Computed values

formula	space group	case	theory	remark	result
corundum (Al$_{2}$O$_{3}$)	-	missing aluminum atom, total magnetization (μB): 2 for q = +1, 3 for q = 0, metastable minimum for q = 0	HISS	a lower electronic state was found; one vibration describes it poorly; such values missed their lab check	Huang–Rhys S of the final charge state +1 after a vertical transition at the geometry of charge state 0 14; effective phonon frequency ħΩ for charge state +1 in the +1/0 configuration coordinate diagram 120 meV; Huang–Rhys S of the final charge state 0 after a vertical transition at the geometry of charge state +1 120; effective phonon frequency ħΩ for charge state 0 in the +1/0 configuration coordinate diagram 47 meV; free-to-bound emission linewidth at 0 K (electron capture in charge state +1) 1.33 eV
a-SiCN:H with 21 at.% H (modeled as Si$_{46}$N$_{32}$C$_{26}$H$_{28}$)	-	one Xe atom, at the diffusion bottleneck of one supercell, ring containing 9 Si, 4 C and 5 N, centred 1.3 Å from the nearest atom of the undistorted network, closest approach Xe···H 2.36 Å	PBE0-D3(BJ) on r2SCAN+rVV10 geometries	not checked against measurements; the glass is a bond-switching model	activation energy of permeability (peak of the lowest-barrier path across the glass, gas-phase reference) 4.41 eV; percolation barrier for diffusion through the glass, measured from the deepest site 3.77 eV
parallel bilayer of Bi2Se3 on InSe with its upper layer shifted 5/12 of the cell's long diagonal from AbbA AbCaB stacking	-	sites lettered from the bottom, anions in capitals, strained to a common lattice, AbbA BcAbC is at 1/3	r2SCAN+rVV10	not checked against measurements	energy relative to AbbA BcAbC stacking 11.81 meV per unit cell; vertical separation between the closest atomic planes of neighboring layers 3.096 Å; electrostatic potential difference (vacuum above minus vacuum below) -6.2 mV
amorphous mixed oxide of indium, gallium and zinc in the atomic proportions 2:2:1	-	In atom (bonded to 5 O; 2.91 Å from the defect) at interstitial H (charge -1; as a hydroxyl; nearest metals In at 2.6 Å, Ga at 2.7 Å, In at 2.8 Å, In at 2.9 Å and In at 2.9 Å)	HSE06 on r2SCAN geometries	such values missed their lab check, which had only other elements; a learned potential made the glass; the structure isn't a minimum in HSE06; metals trap two of the electrons, and in HSE06 such forms are almost never as stable as charge +1; includes a lasting rearrangement of the glass; the sign means little, as η is near 1	¹¹⁵In quadrupolar coupling constant C_Q 209 MHz
extra F atom at the dangling bond of a C atom bound to three Si atoms near the interface of SiO$_{2}$ on the (0001) and (000-1) faces of 4H-SiC	-	interface 2 (SiO$_{2}$ on the carbon face, (000-1), of 4H-SiC), 0.9 Å into the 4H-SiC	HSE06	one site in one model; the site was built around H, so may be tight; a lower structure may be missing; not checked against measurements	energy gain on capture of a free F atom (positive if bound) without change of the charge state 0 3.58 eV; energy gained on binding a free F atom with the Fermi level at the top of the 4H-SiC valence band 3.58 eV; energy released on binding a free F atom with the Fermi level in the middle of the 4H-SiC band gap 3.58 eV; energy cost of removing the bound F as a free atom with E$_{F}$ at the conduction band edge of 4H-SiC 2.31 eV
the reaction Ru(dmpd)* + O* → Ru(CH3C(CH)CHC(CH2)CH3)* + OH* on Ru(10-15)	-	dmpd: 2,4-dimethylpentadienyl	harmonic transition-state theory on RPBE//rev-vdW-DF2	-	log10(k$_{f}$/s⁻¹) at 200 °C, per site at unit coverages -6.0; log10(k$_{f}$/s⁻¹) at 300 °C, per site at unit coverages -2.7; log10(k$_{f}$/s⁻¹) at 400 °C, per site at unit coverages -0.3; log10 of the site-normalized backward rate constant in s⁻¹ at unit coverages, 300 °C -3.4
InGaZnO$_{4}$	P2/m	chromium incorporated on the gallium sublattice, Ga and Zn ordered in rows, charge 0, spin 3/2, about Cs symmetry, nucleus: In with 6 O at 2.15 to 2.21 Å, 3.63 Å from the atom with the most spin, mean of 2 alike	DD-PBE0 on HSE06 geometries	the isotropic part lacks core polarization	¹¹⁵In isotropic hyperfine constant 14.8 MHz; axial component of the ¹¹⁵In hyperfine tensor, (A∥ − a$_{iso}$)/2 0.84 MHz
gas-phase electron-impact dissociative ionization SnH$_{3}$(NiPr$_{2}$) + e⁻ → H⁺ + SnH$_{2}$(NiPr$_{2}$) + 2e⁻	-	-	ωB97M-V//ωB97X-D3(BJ)	not checked against measurements	thermodynamic threshold energy at 0 K 16.46 eV
HfO$_{2}$ (polar orthorhombic Pca2₁) doped with Ca on 3.12% of the cation sublattice and charge-balanced by vacancies on 1.56% of O sites	-	(111) film, -2% biaxial strain, Hf$_{31}$CaO$_{63}$ SQS cell, single domain, axis 1 = long axis, axis 3 ∥ P (fluorite reference)	r2SCAN+rVV10	-	clamped-ion term e33^(0) 0.58 C/m²; piezoelectric tensor component e33, internal-displacement contribution -2.27 C/m²; C33 at fixed internal atomic coordinates 467 GPa
gas-phase abstraction Pt(MeCp)(CH3)3 + CH3 → Pt(cyclo[C(CH2)CHCHCHCH])(CH3)3 + CH4	-	-	transition-state theory with Eckart tunneling on ωB97M-V//ωB97X-D3(BJ)	not checked against measurements	decadic logarithm of the reaction rate constant in cm³ per molecule per second at 100 °C in the high-pressure limit -18.5; decadic logarithm of the reaction rate constant in cm³ per molecule per second at 200 °C in the high-pressure limit -17.5; decadic logarithm of the reaction rate constant in cm³ per molecule per second at 300 °C in the high-pressure limit -16.8; decadic logarithm of the reaction rate constant in cm³ per molecule per second at 400 °C in the high-pressure limit -16.3
reaction Ti(CH3CH(CH3)O)2* → Ti(CH3CH(CH3)O)(CH3C(CH3)O)* + H* on N/Ti-terminated TiN(100)	-	-	optB88-vdW//rev-vdW-DF2	this method puts whole depositions too far uphill	surface reaction energy ΔE, each adsorbate in its own cell 1.03 eV
one Kr atom on free-standing graphene with a ten-atom hole (two fused rings) whose 8 rim atoms each carry one H	-	at the transition state for permeation	r2SCAN+rVV10	-	vertical distance from the central plane of the sheet 0.00 Å; distance to the centre of the defect measured parallel to the sheet 0.00 Å; Bader charge q on the Kr atom 0.01 e; nearest-neighbor distance from guest Kr to sheet H 2.59 Å; nearest-neighbor distance from guest Kr to sheet C 3.34 Å; enlargement of the opening, measured as the mean in-plane movement of the guest's nearest neighbours away from it 0.07 Å